Simulation summary

Compound; Symmetry; System; Theory; Result
Ti₂VTa₂C₅; R-3m; (0001)-plane biaxial strain: +3%; PBE; perpendicular strain ε_⊥ along the (0001) normal -1.884 %
BaHfGe₂Cl; Cc; uniaxially strained by +2.4% along [100]; PET-MAD-S 1.6 (machine-learned potential); average volume per atom 26.1 Å3/atom
Mn2PCl; P3m1; spins ferromagnetic; PBEsol; formation energy -0.08 eV atom⁻¹
Ge₂BiSbS₅; R3m; -; LDA; formation energy -0.30 eV atom⁻¹